{"compound": "diamond cubic silicon", "system": "substitutional gold impurity next to a carbon interstitial defect, charge -2, spin 1/2, about Cs symmetry, nucleus: Si with 4 Si at 2.34 to 2.36 Å, 3.23 Å from the atom with the most spin, mean of 2 alike", "method": "DD-PBE0 on HSE06 geometries", "remark": "another electronic state than HSE06's", "site spin magnetisation (Voronoi-cell integration) [electrons]": 0.007}
{"compound": "HfO2", "space_group": "Pca21", "system": "interstitial H next to interstitial O, charge 0, spin 1/2, about C1 symmetry, nucleus: Hf with 7 O at 2.02 to 2.24 Å, 2.08 Å from the atom with the most spin", "method": "PBEsol on HSE06 geometries", "remark": "this charge is never the stable one; the electron may be partly the host's own", "site spin magnetisation (Voronoi-cell integration) [electrons]": -0.010}
{"compound": "alpha-quartz silicon dioxide", "system": "silicon vacancy, charge -1, spin 1/2, about C1 symmetry, nucleus: Si with 4 O at 1.61 to 1.64 Å, 1.64 Å from the atom with the most spin", "method": "r2SCAN on HSE06 geometries", "remark": "this charge is never the stable one", "site spin magnetisation (Voronoi-cell integration) [electrons]": -0.003}
{"compound": "β-silicon nitride", "space_group": "P6₃/m, No. 176", "system": "oxygen interstitial defect, charge -1, spin 1/2, about Cs symmetry, nucleus: Si with 4 N at 1.74 Å, 3.06 Å from the atom with the most spin", "method": "PBEsol on HSE06 geometries", "remark": "this charge is never the stable one", "site spin magnetisation (Voronoi-cell integration) [electrons]": 0.000}
{"compound": "4H-silicon carbide", "system": "silicon-on-carbon antisite defect next to a hydrogen interstitial defect, 4H polytype, charge 0, spin 1/2, on the hexagonal site of C, about Cs symmetry, nucleus: Si with 1 H at 1.84 Å, 3 C at 1.87 to 1.88 Å and 1 Si at 2.18 Å, 1.84 Å from the atom with the most spin", "method": "DD-PBE0 on HSE06 geometries", "remark": "this charge is never the stable one", "site spin magnetisation (Voronoi-cell integration) [electrons]": 0.099}
{"compound": "disilicon dinitride oxide", "space_group": "Cmc2₁, No. 36", "system": "substitutional carbon impurity at the nitrogen site next to a nitrogen vacancy, charge +3, spin 1/2, about C1 symmetry, nucleus: Si with 1 O at 1.62 Å, 2 N at 1.70 to 1.73 Å and 1 C at 1.85 Å, 1.85 Å from the atom with the most spin", "method": "PBEsol on HSE06 geometries", "site spin magnetisation (Voronoi-cell integration) [electrons]": 0.011}
{"compound": "c-indium sesquioxide", "system": "substitutional fluorine impurity at the oxygen site next to an indium vacancy, charge -1, spin 1/2, on the In site with 6 O at a mean 2.19 Å, about C1 symmetry, nucleus: F with 3 In at 2.21 to 2.31 Å, part of the defect, 4.61 Å from the atom with the most spin", "method": "r2SCAN on HSE06 geometries", "remark": "this charge is never the stable one", "site spin magnetisation (Voronoi-cell integration) [electrons]": 0.000}
{"compound": "zinc-blende InP", "space_group": "F-43m", "system": "interstitial P, charge +2, spin 1/2, about C3v symmetry, nucleus: P with 4 In at 2.56 to 2.57 Å, 3.19 Å from the atom with the most spin", "method": "PBEsol on HSE06 geometries", "remark": "this charge is never the stable one", "site spin magnetisation (Voronoi-cell integration) [electrons]": 0.015}
{"compound": "HfZrO4", "space_group": "Pc", "system": "vacancy of Hf, polar orthorhombic phase, Hf and Zr in alternate (001) planes, charge -3, spin 1/2, about C1 symmetry, nucleus: Hf with 7 O at 2.04 to 2.26 Å, 3.21 Å from the atom with the most spin", "method": "hybrid DFT (HSE06)", "remark": "this charge is never the stable one", "site spin magnetisation (Voronoi-cell integration) [electrons]": -0.002, "d-projected spin magnetization within the atom's PAW sphere [electrons]": -0.002}
{"compound": "zinc-blende SiGe", "space_group": "F-43m", "system": "interstitial Ge, an ordered alloy, charge +1, spin 1/2, about Cs symmetry, nucleus: Si with 4 Ge at 2.42 to 2.44 Å, 2.84 Å from the atom with the most spin", "method": "r2SCAN on HSE06 geometries", "remark": "this charge is never the stable one", "site spin magnetisation (Voronoi-cell integration) [electrons]": 0.010}